When AlSiTe (R-3m) is calculated with the study of doping limits (r²SCAN+rVV10, against HSE06's band edges), the n-type doping limit below the conduction band minimum is 0.39 eV and the Fermi-level limit for hole doping, measured upward from the top of the valence band is -0.63 eV.